Relaxed structures from a DFT study of these cases:
- W on Zn's site with added H near the interface of amorphous Al2O3 on amorphous InGaZn4O7
- W on Zn's site near the interface of amorphous Al2O3 on amorphous InGaZn4O7

They can include metastable forms and reference structures, such as a clean host or a free molecule. Learned potentials proposed many of the starting structures, and made any amorphous part.

A periodic cell (Al52Ga11HIn11O155WZn43, charge +1), relaxed in r2SCAN:
274
Lattice="11 0 0 0 11 0 0 0 25.5228" pbc="T T T"
Al 3.64 1.372 0.05
Zn 3.583 4.411 0.06
Zn 0.557 1.333 0.207
O 5.535 3.916 0.185
O 8.568 7.76 0.187
Al 10.696 4.581 0.36
Zn 2.252 6.993 0.399
Zn 10.522 7.909 0.435
Zn 5.096 8.655 0.397
Ga 6.659 0.515 0.534
O 7.02 9.746 0.598
In 7.568 5.822 0.678
O 3.22 8.864 0.806
Zn 8.614 2.329 1.429
O 2.986 5.607 1.445
O 6.01 7.206 1.442
O 3.945 1.892 1.708
O 10.409 1.556 1.821
O 6.877 1.381 2.138
O 7.738 3.997 2.065
O 10.838 4.471 2.149
O 0.871 7.606 2.069
In 7.732 8.454 2.135
In 5.683 3.2 2.285
Zn 4.456 6.522 2.38
Zn 1.343 5.696 2.57
O 8.696 6.603 2.577
Zn 2.343 8.906 2.631
Zn 10.669 10.89 2.781
Ga 3.02 0.952 3.028
O 9.513 9.347 2.977
O 1.634 10.684 3.011
Zn 0.305 2.771 3.161
O 4.831 4.872 3.324
Zn 10.45 7.646 3.472
In 8.903 4.81 3.644
O 3.77 7.903 3.613
O 6.931 9.584 3.668
Zn 6.292 0.621 3.848
O 2.127 2.422 3.792
O 4.38 10.97 3.776
O 5.445 2.503 4.381
O 1.91 5.458 4.438
Zn 5.225 8.966 4.418
Ga 8.62 9.999 4.63
O 10.143 3.35 4.694
In 3.381 3.837 4.665
O 10.236 0.158 4.778
Zn 5.688 5.758 4.819
O 0.89 8.355 4.785
O 9.903 6.307 5.044
Zn 2.572 7.284 5.044
Zn 0.983 10.304 5.143
O 7.511 5.01 5.268
O 7.635 0.433 5.371
Zn 4.251 0.544 5.641
O 6.301 7.386 5.556
In 0.327 4.813 5.726
Zn 9.358 1.596 5.876
Ga 8.066 6.835 5.911
O 8.851 8.637 5.875
O 2.396 0.237 6.105
O 4.614 4.659 6.092
In 6.385 3.253 6.183
O 4.987 9.762 6.186
In 10.729 7.92 6.526
O 1.786 3.57 6.591
O 3.2 7.72 6.808
Zn 1.427 1.634 6.916
Zn 6.571 10.796 6.888
O 5.345 1.461 6.996
O 8.137 2.504 7.138
Zn 5.259 8.136 7.198
Zn 2.783 9.615 7.328
O 0.496 6.145 7.417
O 0.735 9.475 7.381
O 10.615 1.491 7.522
O 8.627 6.781 7.738
Zn 4.628 5.138 7.967
Zn 2.271 6.773 8.176
O 6.16 4.017 8.271
O 6.655 9.647 8.434
Zn 4.156 1.164 8.486
Zn 9.643 2.866 8.535
Ga 1.939 3.803 8.459
O 5.547 6.78 8.52
Zn 10.89 10.804 8.473
O 2.446 2.038 8.713
Zn 6.953 2.311 8.757
Zn 7.23 5.576 8.89
Zn 10.155 5.678 8.902
O 3.774 10.288 8.889
O 3.038 5.119 9.049
In 8.203 8.437 9.028
O 0.347 3.947 9.366
O 8.718 4.426 9.421
O 9.387 10.053 9.589
O 5.591 1.385 9.859
O 2.361 7.625 9.852
O 8.507 1.996 10.073
Zn 5.631 10.259 10.066
O 0.996 10.882 10.066
O 10.409 7.048 10.253
O 7.449 7.08 10.426
Zn 5.422 7.346 10.351
In 2.712 9.556 10.573
Ga 8.5 0.301 10.744
In 1.911 1.644 10.755
Ga 1.057 7.166 11.037
O 3.452 3.166 11.114
Ga 5.174 2.574 11.179
Ga 8.358 3.579 11.186
Zn 3.408 5.104 11.193
Zn 10.69 9.79 11.21
Zn 0.293 4.399 11.31
O 4.678 8.918 11.254
O 7.066 10.458 11.404
O 6.532 3.801 11.513
Zn 8.935 6.912 11.693
O 2.917 0.189 11.877
O 9.508 4.894 11.885
O 4.891 6.174 11.874
O 1.655 5.694 12.049
O 1.129 8.742 11.966
O 9.758 0.241 12.09
O 0.643 2.649 12.071
O 9.352 8.598 12.63
Zn 6.434 5.397 12.724
O 5.054 1.519 12.81
Ga 10.234 1.758 12.975
O 8.56 2.513 12.958
Zn 4.752 7.887 12.956
Zn 7.754 9.625 12.984
Al 3.825 0.313 13.286
O 7.974 6.258 13.637
Zn 0.007 8.588 13.626
Zn 9.634 5.28 13.814
O 3.053 7.479 13.861
Zn 1.477 2.955 14.02
Al 2.022 6.017 13.98
O 6.411 8.486 14.089
W 5.02 2.879 14.183
O 2.825 4.389 14.197
O 0.264 6.723 14.212
O 0.316 1.288 14.324
Ga 7.322 1.987 14.282
O 3.2 1.553 14.409
O 6.008 4.434 14.44
O 4.212 9.96 14.355
O 10.718 3.932 14.48
O 1.287 9.614 14.748
O 7.304 10.843 14.652
Al 7.655 7.451 14.934
Al 2.87 8.834 14.954
H 2.892 1.279 15.29
Al 5.821 9.891 15.274
Al 0.47 0.021 15.468
O 9.121 7.967 15.797
O 1.86 5.98 15.948
O 8.181 1.886 15.952
Al 0.28 6.787 16.019
Al 8.257 0.175 16.142
O 4.429 3.126 16.065
Al 3.013 4.455 16.106
Al 6.056 5.084 16.119
O 4.404 5.69 16.102
O 9.867 10.498 16.07
Al 10.909 3.949 16.193
O 6.869 6.614 16.242
O 1.581 3.286 16.284
O 5.352 0.224 16.588
O 3.236 8.402 16.603
O 10.198 5.573 16.686
O 6.383 9.008 16.713
O 1.309 0.578 16.815
O 7.509 4.306 16.941
Al 9.845 8.993 17.008
O 0.441 8.239 17.064
Al 4.923 1.827 17.184
O 10.004 3.06 17.338
Al 3.574 6.472 17.489
Al 1.72 2.054 17.555
Al 8.118 2.686 17.553
Al 8.689 5.447 17.641
Al 6.477 7.56 17.835
O 7.772 10.949 17.826
Al 2.011 8.687 17.862
O 3.382 1.617 18.029
O 3.114 4.719 17.951
Al 6.098 10.29 18.023
O 6.256 2.48 18.183
O 5.112 6.568 18.458
O 7.842 6.671 18.601
O 2.484 7.222 18.663
O 9.576 9.443 18.705
O 2.266 10.09 18.859
O 1.174 2.915 18.988
O 8.888 1.91 19.062
O 5.975 8.86 19.106
Al 10.287 3.115 19.164
O 9.181 4.592 19.177
Al 8.989 0.149 19.284
Al 3.387 0.391 19.307
O 5.161 0.218 19.356
Al 2.567 4.195 19.529
Al 5.809 3.136 19.754
O 4.016 3.137 20.146
O 6.505 4.733 20.094
O 1.166 5.307 20.074
Al 5.232 5.957 20.115
Al 10.062 8.514 20.109
Al 8.2 5.665 20.218
O 0.788 8.431 20.174
O 10.729 0.279 20.292
Al 2.058 6.976 20.364
O 9.395 7.005 20.517
Al 1.234 10.165 20.464
Al 5.063 8.664 20.613
O 7.81 10.826 20.597
O 3.602 5.604 20.652
O 2.499 0.438 20.835
Al 6.167 0.373 20.925
O 10.571 3.058 20.985
O 3.337 8.358 21.01
O 5.987 2.106 21.177
O 5.893 7.185 21.215
Al 0.603 4.404 21.455
Al 10.786 1.452 21.705
O 9.571 9.21 21.68
O 5.323 10.012 21.681
Al 4.33 2.649 21.88
O 2.213 3.794 22.058
O 8.38 5.588 22.075
O 1.853 6.652 22.163
Al 9.061 7.325 22.237
Al 8.45 10.499 22.267
O 0.989 10.09 22.397
Al 3.312 5.353 22.536
Al 2.393 0.342 22.626
O 9.272 1.15 22.556
O 4.017 1.165 22.792
O 4.749 4.113 22.832
Al 2.997 8.089 22.782
O 6.867 0.341 23.004
O 1.109 1.638 22.96
O 10.802 4.844 22.986
O 7.655 7.981 23.021
Al 6.001 7.243 23.113
O 4.237 6.848 23.18
O 10.463 7.519 23.323
O 7.574 3.399 23.412
Al 8.976 4.599 23.368
Al 10.652 9.335 23.412
Al 5.096 10.578 23.415
O 3.29 9.864 23.517
Al 7.924 1.683 23.57
Al 0.843 6.37 23.689
Al 1.677 3.282 23.792
O 8.996 9.969 23.933
Al 6.066 4.241 24.024
O 2.301 5.109 24.109
O 5.774 8.886 24.118
O 6.561 5.904 24.23
O 1.958 7.885 24.251
Al 7.723 8.912 24.583
O 3.067 2.76 24.751
Al 2.142 9.591 25.038
O 5.068 0.427 25.107
O 0.425 3.17 25.121
O 9.085 4.734 25.15
O 0.32 9.563 25.124
O 8.023 1.492 25.293
O 0.355 6.148 25.446
O 2.195 0.348 25.501

A periodic cell (Al52Ga11HIn11O155WZn43, charge +1), relaxed in r2SCAN:
274
Lattice="11 0 0 0 11 0 0 0 25.5228" pbc="T T T"
Al 3.624 1.357 0.043
Zn 3.563 4.406 0.046
Zn 0.551 1.333 0.204
O 5.516 3.911 0.171
O 8.561 7.755 0.183
Al 10.694 4.58 0.369
Zn 2.249 6.987 0.411
Zn 10.518 7.902 0.432
Zn 5.094 8.641 0.395
Ga 6.656 0.511 0.502
O 7.011 9.74 0.594
In 7.562 5.824 0.666
O 3.217 8.859 0.803
Zn 8.602 2.337 1.417
O 2.995 5.598 1.454
O 6.011 7.2 1.458
O 3.932 1.881 1.701
O 10.404 1.576 1.822
O 6.863 1.385 2.106
O 7.722 4.009 2.066
O 0.886 7.603 2.087
In 7.742 8.461 2.131
In 5.657 3.202 2.248
O 10.842 4.479 2.165
Zn 4.462 6.502 2.404
Zn 1.362 5.696 2.596
O 8.718 6.623 2.582
Zn 2.364 8.914 2.628
Zn 10.683 10.906 2.762
Ga 3.023 0.962 3.042
O 9.522 9.374 2.962
O 1.638 10.687 3.024
Zn 0.315 2.771 3.173
O 4.821 4.858 3.381
Zn 10.461 7.674 3.483
In 8.93 4.825 3.627
O 3.779 7.899 3.622
O 6.945 9.6 3.671
Zn 6.265 0.562 3.773
O 2.135 2.428 3.818
O 4.356 10.936 3.784
O 5.392 2.434 4.305
Zn 5.246 8.935 4.419
O 1.936 5.47 4.475
Ga 8.644 10.056 4.61
O 10.155 3.36 4.717
In 3.383 3.835 4.739
O 10.257 0.192 4.771
Zn 5.727 5.725 4.848
O 0.892 8.375 4.816
O 9.899 6.329 5.064
Zn 2.574 7.318 5.063
Zn 1.004 10.332 5.128
O 7.652 0.518 5.342
O 7.537 4.975 5.26
O 6.317 7.365 5.564
Zn 4.266 0.511 5.663
In 0.335 4.834 5.754
O 8.857 8.688 5.839
Zn 9.4 1.656 5.867
Ga 8.098 6.88 5.902
In 6.474 3.104 5.957
O 2.409 0.244 6.139
O 4.784 4.5 6.175
O 5.079 9.78 6.167
O 1.838 3.597 6.603
In 10.714 7.954 6.554
O 3.24 7.741 6.825
Zn 1.446 1.658 6.941
Zn 6.642 10.79 6.872
O 5.401 1.486 7.022
O 8.095 2.593 7.154
Zn 5.301 8.187 7.226
O 0.521 6.177 7.432
O 0.71 9.511 7.413
Zn 2.724 9.61 7.38
O 10.608 1.551 7.521
O 8.683 6.892 7.737
Zn 4.661 5.175 7.955
Zn 2.288 6.798 8.195
O 6.712 9.651 8.427
Zn 4.149 1.143 8.487
Ga 1.974 3.821 8.485
O 5.616 6.78 8.501
Zn 10.916 10.869 8.511
Zn 9.658 2.921 8.557
O 2.464 2.055 8.741
Zn 6.924 2.211 8.683
O 6.049 4.045 8.819
Zn 10.222 5.711 8.938
Zn 7.348 5.758 8.888
O 3.804 10.267 8.869
O 3.075 5.146 9.055
In 8.312 8.542 9.115
O 0.377 3.972 9.39
O 8.729 4.495 9.377
O 9.456 10.165 9.662
H 6.027 4.136 9.799
O 5.598 1.335 9.855
O 2.353 7.686 9.851
O 8.49 2.046 10.049
Zn 5.702 10.262 10.079
O 1.063 10.925 10.079
O 10.407 7.095 10.283
Zn 5.456 7.369 10.345
O 7.487 7.158 10.446
In 2.763 9.599 10.601
In 1.923 1.682 10.819
Ga 8.576 0.403 10.851
Ga 1.063 7.232 11.054
Ga 5.191 2.45 11.244
O 3.51 3.158 11.15
Ga 8.351 3.6 11.172
Zn 3.423 5.095 11.22
O 4.723 8.935 11.249
Zn 10.771 9.952 11.327
O 6.5 3.816 11.44
Zn 0.332 4.419 11.35
O 7.158 10.45 11.39
Zn 8.958 6.963 11.746
O 4.905 6.194 11.848
O 2.974 0.227 11.911
O 9.515 4.887 11.864
O 1.676 5.739 12.035
O 1.162 8.794 12.004
O 9.866 0.437 12.145
O 0.714 2.711 12.153
Zn 6.429 5.401 12.716
O 9.383 8.674 12.651
O 5.248 1.407 12.817
O 8.47 2.514 12.943
Zn 4.732 7.892 12.957
Zn 7.74 9.62 13.008
Ga 10.251 1.979 13.161
Al 3.861 0.367 13.345
O 7.976 6.261 13.607
Zn 0.026 8.611 13.661
Zn 9.63 5.252 13.805
O 3.032 7.489 13.861
Al 1.996 6.026 13.977
Zn 1.677 2.774 14.097
O 6.407 8.463 14.092
W 4.963 2.846 14.198
O 2.8 4.411 14.205
O 0.199 6.683 14.156
Ga 7.284 1.964 14.295
O 0.399 1.236 14.357
O 3.379 1.693 14.383
O 10.546 3.728 14.412
O 5.912 4.454 14.373
O 4.204 9.95 14.364
O 7.26 10.846 14.632
O 1.282 9.596 14.841
Al 7.626 7.399 14.95
Al 2.871 8.829 14.978
Al 5.809 9.869 15.27
Al 0.441 0.006 15.547
O 9.127 7.844 15.822
O 8.185 1.851 15.935
O 1.765 5.977 15.905
Al 0.168 6.762 15.981
O 9.796 10.393 15.972
Al 8.23 0.139 16.124
O 4.555 3.236 16.117
Al 10.838 3.848 16.122
Al 2.947 4.501 16.098
Al 5.946 5.005 16.111
O 4.334 5.741 16.074
O 6.809 6.543 16.224
O 1.545 3.264 16.252
O 5.358 0.198 16.582
O 10.127 5.475 16.58
O 3.223 8.376 16.627
O 6.433 8.988 16.696
O 7.446 4.248 16.927
Al 9.81 8.952 17.004
O 0.953 0.56 17.056
O 0.395 8.18 17.078
Al 4.888 1.805 17.158
O 9.969 3.014 17.331
Al 1.653 2.026 17.538
Al 3.57 6.493 17.497
Al 8.082 2.637 17.552
Al 8.639 5.395 17.59
Al 6.466 7.523 17.813
O 7.766 10.955 17.82
O 3.074 4.734 17.925
Al 1.963 8.648 17.866
O 3.326 1.561 17.952
Al 6.099 10.275 18.017
O 6.228 2.42 18.187
O 5.104 6.538 18.457
O 7.835 6.642 18.565
O 2.47 7.204 18.676
O 9.549 9.432 18.693
O 2.26 10.05 18.853
O 1.162 2.934 18.969
O 8.857 1.908 19.084
Al 10.268 3.103 19.146
O 9.177 4.586 19.144
O 5.952 8.836 19.08
Al 8.983 0.146 19.279
O 5.13 0.192 19.341
Al 3.357 0.371 19.273
Al 2.537 4.188 19.497
Al 5.791 3.116 19.74
O 3.99 3.123 20.108
O 6.497 4.712 20.084
O 1.155 5.301 20.084
Al 5.225 5.937 20.117
Al 10.04 8.509 20.097
Al 8.198 5.649 20.19
O 0.766 8.417 20.166
O 10.706 0.262 20.289
Al 2.044 6.965 20.371
Al 1.216 10.153 20.444
O 9.363 7.004 20.499
Al 5.046 8.652 20.597
O 7.787 10.811 20.586
O 3.595 5.591 20.653
O 2.474 0.436 20.81
Al 6.141 0.362 20.902
O 10.562 3.045 20.972
O 3.323 8.346 21.011
O 5.951 2.091 21.168
O 5.882 7.176 21.207
Al 0.6 4.38 21.451
Al 10.768 1.439 21.694
O 9.556 9.198 21.675
O 5.312 9.999 21.672
Al 4.285 2.645 21.857
O 2.216 3.768 22.058
O 8.387 5.566 22.06
O 1.847 6.642 22.167
Al 9.05 7.308 22.224
Al 8.431 10.489 22.255
O 0.979 10.076 22.384
O 9.254 1.139 22.541
Al 3.306 5.342 22.53
Al 2.374 0.33 22.604
O 3.991 1.156 22.777
O 4.738 4.1 22.818
Al 2.99 8.078 22.782
O 6.852 0.331 23.004
O 1.088 1.625 22.957
O 10.807 4.819 22.989
O 7.647 7.963 23.018
Al 5.992 7.234 23.104
O 4.23 6.836 23.178
O 10.455 7.501 23.312
O 7.566 3.393 23.407
Al 8.976 4.587 23.363
Al 10.638 9.321 23.397
Al 5.081 10.573 23.402
O 3.277 9.855 23.511
Al 7.912 1.675 23.555
Al 0.839 6.359 23.69
Al 1.661 3.27 23.789
O 8.983 9.959 23.923
Al 6.054 4.231 24.008
O 2.293 5.098 24.105
O 5.766 8.876 24.113
O 6.552 5.894 24.223
O 1.955 7.871 24.256
Al 7.712 8.902 24.573
O 3.051 2.747 24.748
Al 2.132 9.58 25.031
O 5.055 0.421 25.094
O 0.42 3.169 25.13
O 9.084 4.729 25.149
O 0.309 9.547 25.113
O 8.028 1.488 25.279
O 2.179 0.334 25.508
O 0.353 6.145 25.451

A periodic cell (Al52Ga11HIn11O155WZn43, charge +2, net moment 1 μB), relaxed in r2SCAN:
274
Lattice="11 0 0 0 11 0 0 0 25.5228" pbc="T T T"
Al 3.636 1.361 0.043
Zn 3.584 4.404 0.055
Zn 0.557 1.33 0.183
O 5.533 3.911 0.173
O 8.567 7.754 0.184
Al 10.691 4.58 0.36
Zn 2.265 6.969 0.369
Zn 10.523 7.905 0.431
Zn 5.101 8.652 0.381
Ga 6.654 0.506 0.525
O 7.013 9.736 0.587
In 7.564 5.821 0.663
O 3.221 8.849 0.791
Zn 8.61 2.328 1.408
O 2.985 5.603 1.444
O 6.009 7.205 1.438
O 3.955 1.879 1.704
O 10.411 1.565 1.808
O 6.875 1.373 2.13
O 7.746 3.999 2.055
O 0.87 7.607 2.09
In 7.733 8.453 2.126
O 10.837 4.472 2.154
In 5.697 3.2 2.261
Zn 4.452 6.529 2.372
Zn 1.343 5.698 2.565
O 8.697 6.609 2.589
Zn 2.357 8.897 2.6
Zn 10.647 10.893 2.729
Ga 3.034 0.957 3.025
O 9.52 9.349 2.969
O 1.639 10.683 2.998
Zn 0.307 2.767 3.158
O 4.832 4.87 3.3
Zn 10.45 7.65 3.48
In 8.916 4.808 3.633
O 3.774 7.912 3.618
O 6.939 9.604 3.652
O 2.13 2.408 3.809
O 4.363 10.978 3.83
Zn 6.279 0.644 3.857
O 5.469 2.524 4.361
O 1.917 5.457 4.442
Zn 5.254 8.961 4.4
In 3.401 3.833 4.641
Ga 8.628 10.015 4.612
O 10.153 3.352 4.7
O 10.252 0.174 4.758
Zn 5.72 5.727 4.78
O 0.894 8.392 4.831
Zn 2.565 7.29 5.035
Zn 1.028 10.35 4.995
O 9.917 6.324 5.052
O 7.535 5.004 5.273
O 7.654 0.454 5.357
O 6.31 7.365 5.515
Zn 4.208 0.439 5.71
In 0.336 4.813 5.726
Zn 9.373 1.596 5.872
Ga 8.081 6.847 5.893
O 8.849 8.658 5.867
O 4.618 4.663 6.079
O 2.335 0.16 6.179
In 6.388 3.246 6.167
O 5.079 9.726 6.202
In 10.723 7.933 6.538
O 1.765 3.541 6.612
O 3.17 7.718 6.82
Zn 6.62 10.794 6.878
O 5.333 1.446 6.985
Zn 1.411 1.615 6.96
O 8.147 2.504 7.137
Zn 5.193 8.047 7.111
O 0.5 6.13 7.427
Zn 2.652 9.565 7.41
O 10.601 1.452 7.569
O 8.636 6.815 7.734
O 0.685 9.307 7.685
Zn 4.625 5.125 7.957
Zn 2.236 6.795 8.217
O 6.156 4.004 8.266
Zn 4.136 1.182 8.467
Zn 9.643 2.883 8.529
Ga 1.919 3.816 8.463
O 5.563 6.786 8.498
O 6.812 9.8 8.515
Zn 10.881 10.798 8.565
Zn 6.95 2.281 8.718
O 2.457 2.066 8.779
Zn 7.234 5.594 8.84
Zn 10.176 5.694 8.915
O 3.749 10.297 8.874
In 8.282 8.463 9.036
O 3.039 5.122 9.051
O 0.343 3.945 9.396
O 8.718 4.464 9.395
O 9.384 10.088 9.773
O 5.602 1.36 9.853
O 2.42 7.628 9.908
Zn 5.576 10.25 9.932
O 8.486 2.043 10.085
O 1.006 10.939 10.147
O 10.418 7.061 10.276
Zn 5.448 7.38 10.323
O 7.469 7.143 10.436
In 2.724 9.591 10.602
Ga 8.606 0.412 10.841
In 1.925 1.699 10.828
Ga 5.209 2.595 11.135
Zn 3.408 5.169 11.143
Ga 1.062 7.212 11.056
O 3.51 3.215 11.232
Ga 8.341 3.642 11.152
O 4.75 8.99 11.227
Zn 0.319 4.413 11.342
O 6.516 3.873 11.443
Zn 10.75 9.934 11.377
O 7.06 10.659 11.597
Zn 8.952 6.947 11.707
O 4.886 6.239 11.845
O 3.003 0.237 11.871
O 9.514 4.894 11.882
H 6.505 0.349 12.017
O 1.671 5.724 12.05
O 1.166 8.777 12.005
O 0.669 2.691 12.147
O 9.77 0.376 12.245
O 9.404 8.65 12.642
Zn 6.445 5.465 12.662
O 5.278 1.477 12.758
Zn 4.752 7.934 12.94
O 8.435 2.524 12.979
Ga 10.213 1.975 13.182
Zn 7.906 9.666 13.161
Al 3.888 0.385 13.298
O 7.974 6.267 13.614
Zn 0.055 8.59 13.672
Zn 9.637 5.269 13.813
O 3.055 7.5 13.859
Al 2.024 6.027 13.968
Zn 1.63 2.796 14.087
O 6.439 8.506 14.087
W 4.915 2.887 14.196
O 2.822 4.393 14.214
O 0.217 6.679 14.162
O 3.372 1.718 14.309
Ga 7.274 2.02 14.349
O 5.852 4.492 14.318
O 4.224 9.982 14.344
O 0.388 1.239 14.354
O 10.551 3.733 14.419
O 7.263 10.89 14.642
O 1.296 9.61 14.828
Al 7.63 7.412 14.947
Al 2.888 8.847 14.972
Al 5.818 9.884 15.28
Al 0.442 0.007 15.544
O 9.134 7.85 15.811
O 1.785 5.975 15.9
O 8.171 1.875 15.966
Al 0.191 6.764 15.987
O 9.789 10.399 15.96
O 4.602 3.156 16.09
Al 10.839 3.85 16.131
Al 2.923 4.502 16.114
Al 5.973 5.032 16.089
O 4.338 5.693 16.086
Al 8.235 0.162 16.151
O 6.78 6.58 16.206
O 1.547 3.256 16.251
O 5.378 0.216 16.58
O 10.148 5.483 16.587
O 3.243 8.386 16.617
O 6.46 9.011 16.699
O 7.463 4.275 16.891
Al 9.817 8.956 17
O 0.956 0.556 17.052
O 0.41 8.193 17.062
Al 4.911 1.788 17.23
O 9.972 3.021 17.34
Al 1.651 2.019 17.549
Al 3.584 6.477 17.507
Al 8.089 2.668 17.583
Al 8.659 5.405 17.595
Al 6.468 7.538 17.815
O 7.774 10.973 17.838
O 3.079 4.715 17.928
Al 1.981 8.654 17.863
O 3.325 1.564 17.961
Al 6.115 10.284 18.029
O 6.248 2.464 18.208
O 5.114 6.539 18.455
O 7.843 6.654 18.547
O 2.472 7.197 18.663
O 9.556 9.438 18.686
O 2.277 10.052 18.854
O 1.164 2.932 18.973
O 8.867 1.916 19.097
O 9.164 4.581 19.14
O 5.937 8.845 19.076
Al 10.278 3.106 19.161
O 5.148 0.23 19.327
Al 8.998 0.154 19.293
Al 3.366 0.374 19.287
Al 2.543 4.184 19.511
Al 5.8 3.136 19.77
O 3.996 3.123 20.114
O 6.503 4.732 20.092
O 1.155 5.299 20.079
Al 5.226 5.95 20.122
Al 10.044 8.512 20.093
Al 8.198 5.654 20.195
O 0.771 8.419 20.153
O 10.713 0.267 20.289
Al 2.043 6.965 20.365
Al 1.222 10.153 20.448
O 9.363 7.008 20.491
O 3.596 5.592 20.646
Al 5.041 8.661 20.601
O 7.793 10.811 20.585
O 2.478 0.438 20.815
Al 6.156 0.378 20.919
O 10.569 3.051 20.98
O 3.319 8.347 21.003
O 5.957 2.104 21.185
O 5.883 7.19 21.206
Al 0.606 4.387 21.457
Al 10.773 1.443 21.703
O 9.562 9.2 21.669
O 5.296 10.019 21.658
Al 4.281 2.651 21.87
O 2.223 3.77 22.058
O 8.392 5.571 22.056
O 1.847 6.639 22.161
Al 9.053 7.313 22.221
Al 8.437 10.488 22.256
O 0.982 10.077 22.382
O 9.256 1.141 22.543
Al 3.309 5.349 22.534
Al 2.377 0.333 22.61
O 3.991 1.162 22.787
O 4.74 4.109 22.82
Al 2.987 8.084 22.775
O 6.853 0.332 22.988
O 1.093 1.626 22.963
O 10.809 4.827 22.989
O 7.651 7.968 23.015
Al 5.994 7.241 23.105
O 4.229 6.845 23.174
O 10.455 7.506 23.309
O 7.57 3.394 23.404
Al 8.976 4.588 23.36
Al 10.643 9.324 23.399
Al 5.083 10.576 23.402
O 3.279 9.858 23.508
Al 7.911 1.675 23.557
Al 0.833 6.362 23.683
Al 1.669 3.276 23.795
O 8.989 9.961 23.922
Al 6.061 4.234 24.008
O 2.298 5.104 24.107
O 5.769 8.884 24.1
O 6.554 5.899 24.218
O 1.946 7.88 24.242
Al 7.72 8.903 24.572
O 3.057 2.752 24.757
Al 2.136 9.584 25.029
O 5.062 0.419 25.097
O 0.42 3.169 25.124
O 9.084 4.733 25.142
O 0.313 9.557 25.115
O 8.017 1.483 25.281
O 0.355 6.147 25.449
O 2.191 0.335 25.513
